Calculated properties

## MgO [F-43m], (110) surface, 11.4 Å film
MS2 results
valence band maximum below the vacuum level: 5.56 eV
expt.: MgO (Fm-3m): ionisation energy = 6.7 eV (MIES)

## SiO2 [Cc], (010) surface, 8.8 Å film
BLYP+D3(BJ) results
valence band maximum below the vacuum level: 6.33 eV
expt.: SiO2 (amorphous): ionisation energy = 9.4 eV

## GaAlNP [P3m1], (11-20) surface, 5.3-Å-thick slab
PBE+D4 results
valence band maximum below the vacuum level: 5.48 eV

## MnBi2Te4 [R-3m], sheet, 1 ML
revTPSS results
valence band maximum below the vacuum level: 4.79 eV